First-principles data

- Mg4RuAu3 [P4/mmm]: DFT (r2SCAN) enthalpy of formation -0.42 eV atom⁻¹
- Fe$_3$Ni$_4$Si [I4/mmm]: DFT (r2SCAN) enthalpy of formation -0.20 eV atom⁻¹
- selenium trioxide (SeO$_3$) [P-42$_1$c]: rev-vdW-DF2 electron effective mass 0.66 m_0
- Ti$_8$Fe$_6$IrPt [I4/mmm]: DFT (PBEsol) lowest q = 0 optical phonon frequency ν$_{opt}$ (minus sign if imaginary) 60.82 cm⁻¹
- Zr2CoNiSi2 [C2/m]: DFT (LDA) average DOS within approximately ±0.2 eV of the Fermi level 0.604 states/eV per atom
- sodium bismuth sulfide (NaBiS$_2$) [Cm]: DFT (PBEsol) total energy with respect to the R3m configuration with 40% unlike-atom pairs 76.24 meV/atom
- ordered Sr$_2$Zn$_{0.5}$Cd$_{0.5}$Sn$_2$OS$_6$ [P-4]: r2SCAN+rVV10 enthalpy of formation -1.46 eV atom⁻¹
- CaTiRhP$_2$ [I-4m2]: MACE-MPA-0 (machine-learned potential) bulk modulus B 81 GPa
- LaVS$_4$ [I4$_1$/a]: AM05 V/N 23.2 A^3/atom
- MgAg2SiTe4 [I-42m], -1% uniaxial strain along [110]: DFT (r2SCAN) directional harmonic mean hole mass ⟨1/m$_h$*⟩⁻¹ 0.288 m_0, E(ε) − E(0) 0.421 meV/atom, applied uniaxial stress (σ > 0 for tension) -0.419 GPa
- TiFeAs [P-62m]: OFR2 average DOS within approximately ±0.2 eV of the Fermi level 0.788 states/eV per atom
- CrRu [Pm-3m]: BEEF-vdW elastic constant C$_{12}$ 205.3 GPa, elastic constant C$_{44}$ 127.3 GPa, largest atomic spin magnetic moment 1.977 μB, ν$_{VRH}$ 0.384
- CH$_3$SiNO [Pnma]: r2SCAN+D3(BJ) lowest q = 0 optical phonon frequency ν$_{opt}$ (minus sign if imaginary) 53.22 cm⁻¹
- HfMoVS$_6$ [P312]: r2SCAN+D3(BJ) (remark: doubtful) average DOS within approximately ±0.2 eV of the Fermi level 0.515 states/eV per atom
- Hf$_3$FeRh$_2$ [P4/mmm]: DFT (PBEsol) enthalpy of formation -0.68 eV atom⁻¹
- W$_2$CoRh [P1], P1 ordered phase, 67% dissimilar pairs: DFT (PBEsol) V/N 13.6 A^3/atom